Within a mean-field microkinetic model on rev-vdW-DF2 (worse than guessing on published processes), three-step thermal ALD of CoSi2 with CoH(PF3)4, SiCl4 and H2 pulses, in that order, on Si-terminated CoSi2(111) (doses: 10 Pa for 2 s then 100 Pa for 10 s then 100 Pa for 10 s, with 5 s purges) (remark: this model missed its lab check; growth from the precursor alone may be false; no growth of CoSi2; that may be false, as this functional puts deposition too far uphill) is found to have a net growth per cycle (GPC) of Co at 400 °C of 0.065 atoms/nm² and a net growth per cycle (GPC) of Si at 400 °C of 0.064 atoms/nm².